Computed values

Formula  Space group  Case  Theory  Remark  Result
cubic C  Fd-3m  point defect Au_C, charge +2, spin 1/2, about C3v symmetry, nucleus: C with 4 C at 1.50 to 1.56 Å and 1 Au at 2.54 Å, 1.5 Å from the atom with the most spin, mean of 3 alike  DD-PBE0 on HSE06 geometries  -  isotropic HFCC for ¹³C -17.2 MHz; dipolar part of the ¹³C hyperfine interaction, (A∥ − A_iso)/2 1.68 MHz; atomic spin population (Voronoi partitioning) 0.004 electrons
zinc-blende SiC  -  point defect Si_i, 3C polytype, charge +2, spin 1, about C3v symmetry, nucleus: C with 4 Si at 1.87 to 1.91 Å, 4.73 Å from the atom with the most spin, mean of 3 alike  DD-PBE0 on HSE06 geometries  the ground state is unsure; the cell is far too small for this state  isotropic HFCC for ¹³C 10.2 MHz; dipolar part of the ¹³C hyperfine interaction, (A∥ − A_iso)/2 0.04 MHz; atomic spin population (Voronoi partitioning) 0.006 electrons
cubic BN  F-43m  C_N–C_N pair, charge -1, spin 1/2, about C2v symmetry, nucleus: C with 4 B at 1.56 to 1.62 Å, part of the defect and with the most spin, mean of 2 alike  DD-PBE0 on HSE06 geometries  -  isotropic HFCC for ¹³C 31.1 MHz; dipolar part of the ¹³C hyperfine interaction, (A∥ − A_iso)/2 30.8 MHz; atomic spin population (Voronoi partitioning) 0.249 electrons
monoclinic HfO2  P21/c  C on O's site next to S on O's site, charge -1, spin 1/2, on the O site with 4 Hf at a mean 2.20 Å and the O site with 3 Hf at a mean 2.08 Å, about C1 symmetry, nucleus: C with 4 Hf at 2.17 to 2.26 Å and 1 S at 2.39 Å, part of the defect and with the most spin  HSE06  this charge is never the stable one  isotropic HFCC for ¹³C 46.9 MHz; dipolar part of the ¹³C hyperfine interaction, (A∥ − A_iso)/2 45.4 MHz; atomic spin population (Voronoi partitioning) 0.501 electrons; spin-up minus spin-down s occupation in the atom's PAW sphere 0.015 electrons; atomic p spin population ρp (PAW sphere) 0.260 electrons